CeInPt₂ (space group P6₃/mmc, #194); r2SCAN; Bader volume averaged over Ce sites: 19.5 Å^3; Bader volume averaged over Pt sites: 23.5 Å^3; Bader volume averaged over In sites: 18.5 Å^3
Ca₂CuNi (space group P2₁/m, #11); r2SCAN; occupation n_3d per Ni atom: 9.1; mean energy of the filled nickel 3d states measured from the Fermi level: -1.27 eV; occupation n_3d per Cu atom: 9.8; mean energy of the filled copper 3d states measured from the Fermi level: -3.08 eV
Br₄OOsRb (space group C2/m, #12); r2SCAN+rVV10; cell volume per atom: 26.1 Å3/atom
Gd₂Hf₂O₇ (space group C2/m, #12); r2SCAN; Néel transition temperature: 4.3 K; T_MFA: 9.9 K; Curie-Weiss temperature θCW: -9.8 K; magnon bandwidth: 0.73 meV; maximum magnon velocity: 0.34 km/s; spin-wave velocity along the slowest direction: 0.06 km/s